optB88-vdW//rev-vdW-DF2 run on Al(CH3)3 adsorbed on Al-terminated θ-CuAl2(001) precovered with 2.2 acac per nm², 1.83 nm² cell, acac: acetylacetonate (remark: the same calculation in rev-vdW-DF2 missed its lab check on clean surfaces; the layer has a lower arrangement that the search missed; the clean surface's cell may differ in width; it binds differently on the clean surface) finished: adsorption energy relative to that on the clean surface (positive = destabilized) = 0.40 eV
optB88-vdW//rev-vdW-DF2 run on Ni(CO)₄* on Al/Ni-terminated NiAl(110) with Ni* preadsorbed at 22.4 nm⁻², surface cell area 0.94 nm² (remark: the same calculation in rev-vdW-DF2 missed its lab check on clean surfaces; the surface itself rearranges; an adsorbed state may be short-lived; it may split as it lands; it binds differently on the clean surface) finished: adsorption energy relative to that on the clean surface (positive = destabilized) = -2.15 eV
r²SCAN+rVV10//rev-vdW-DF2 run on NH₃ adsorbed on (CH₃)₃CN-precovered Mo(110) with 2.9 (CH₃)₃CN per nm², surface cell area 1.75 nm² (remark: the same calculation in rev-vdW-DF2 missed its lab check on clean surfaces; the clean surface's cell may differ in width) finished: adsorption energy relative to that on the clean surface (positive = destabilized) = 0.33 eV
RPBE//rev-vdW-DF2 run on chd adsorbed on Ru(0001) precovered with 2.9 tmm per nm², 1.02 nm² cell, chd: 1,3-cyclohexadiene, tmm: trimethylenemethane (remark: the same calculation in rev-vdW-DF2 missed its lab check on clean surfaces; it binds differently on the clean surface) finished: adsorption energy relative to that on the clean surface (positive = destabilized) = 0.93 eV